Within r2SCAN, the point defect W_{Hf} in cotunnite HfO2 (1 in 8) is found to have a substitutional energy of 6.6 eV.
The (100) surface of TaSiP (P4/nmm) (10.2 Å film) was studied in r2SCAN+SOC, where its surface energy γ equals 2.1 J/m2.
Within PBEsol, LiNbRhIn (F-43m) is found to have a vL (polycrystal) of 5.381 km s⁻¹, a transverse elastic wave velocity in the polycrystal of 2.886 km s⁻¹ and a Debye temperature from elastic wave velocities of 385.6 K.
Within r2SCAN, the (101) surface of RhNi4 (I4/m) (9.0 Å film) is found to have a DOS within ~0.2 eV of EF of 1.095 states/eV per atom, a spin polarization near the Fermi level of -74.26 % and a maximum atom-resolved spin moment of 1.008 μ_B.
Within PBEsol, the (001) surface of NaCl-type GdBi (15.7 Å film) (remark: doubtful: the average over energy may be far from the value at the Fermi level itself, and can even change the other way) is found to have a DOS within ~0.2 eV of EF of 0.258 states/eV per atom and a spin polarization near the Fermi level of -29.85 %.
The (101) surface of Mg4ZnIn5 (P4/mmm) (9.4 Å film) was studied in HISS, where its WF equals 3.9 eV.
Rh4Co5 (I4/mmm) was studied in HSE06 (remark: doubtful: it includes the strain energy of another functional's geometry), where its ΔHf equals -0.2 eV atom⁻¹.
BeZnS2 (Pmc21) was studied in HSE06, where its calculated lowest direct bandgap equals 4.459 eV and its hole conductivity effective mass (directional harmonic mean) equals 0.581 mₑ.
Within MS-B86bl, SrMg6In2 (P4/mmm) is found to have a DOS within ~0.4 eV of EF of 0.422 states/eV per atom.
TaV2SnS8 (P2/m) was studied in r2SCAN+D3(BJ), where its reflectance R at λ = 589 nm equals 32.61 %, its 589 nm refractive index equals 3.237, its extinction coefficient κ (λ = 589 nm) equals 1.122, its 193 nm refractive index equals 2.000 and its extinction coefficient κ (λ = 193 nm) equals 1.721.
Within vdW-DF-C09, the point defect Vac_{S} (q = 0) (site 4 of 7) in W3VS7Te (P3m1) (36-atom cell) is found to have a DOS within ~0.4 eV of EF of 0.241 states/eV per atom, a spin polarization near the Fermi level of -12.32 %, a net magnetic moment of the simulation cell (spin only) of 1.746 μ_B and a maximum atom-resolved spin moment of 0.506 μ_B.
Within PBEsol, a (010) film of Sc4FeGa (about 12 Å thick (on the ordered crystal's own axes)) is found to have a DOS within ~0.2 eV of EF of 1.027 states/eV per atom.
Ba2CrO3F (P4/nmm) was studied in r2SCAN, where its lattice parameter a equals 3.985 Å and its length of lattice vector c equals 13.72 Å.
Within HSE06, the point defect Pd_{Si} in chalcopyrite CdSiAs2 (1 in 8) is found to have a calculated width of the largest electronic gap close to EF of 0.622 eV and a calculated E_gap (HOMO-LUMO) of 0.000 eV. Measurements on undoped CdSiAs2 (chalcopyrite, I-42d) find a band gap of 1.55 eV (at Γ).
The (101) surface of Nb5Al3 (I4/mcm) (4.5 Å film) was studied in PBEsol, where its surface energy γ equals 2.2 J/m2.
A neutral Rh vacancy (site 1 of 4) in Mn2Rh9Cu (P4/mmm) (48-atom cell, from the pure elements) was studied in PBEsol, where its energy of formation equals 2.0 eV.